DFT results

compound, system, theory, remark, NQCC C_Q for ¹⁷O [MHz]
amorphous InGaZnO4 of low density (5.24 g/cm³), "O atom (bonded to 2 In and 1 Ga; 3.04 Å from the defect) at an O vacancy holding one H (charge -1; as H on metal; the missing O was bonded to 2 In and 1 Ga; nearest metals In at 1.6 Å, In at 2.0 Å, In at 2.9 Å, In at 3.5 Å and Ga at 3.5 Å)", LAK on r2SCAN geometries, "such values missed their lab check; a learned potential made the glass; metals trap two of the electrons, and in HSE06 such forms are almost never as stable as charge +1", 3.41